crystal  symmetry  method  mean bond length at the S site for 8-fold coordination [Å]
Ba4SeSH4  Cmmm  HSE06 hybrid DFT  3.446